With HISS, we obtain for Cu$_{2}$I$_{4}$Mn (space group I-42m, #121) (at the lattice parameters of Cu$_{2}$CoI$_{4}$) a calculated energy gap of 3.83 eV.

Calculations on Ca2ScIO6 (space group R3) with LAK yield a calculated energy gap of 3.16 eV.

Calculations on Al$_{3}$GaN$_{3}$P (space group Amm2, #38) (uniaxial ε_[010] = -1.5%, ε$_{⊥}$ = 0) with HSE06 yield a calculated energy gap of 0.48 eV.

With HSE06, we obtain for ZnIrF6 (space group R-3) a calculated energy gap of 2.11 eV.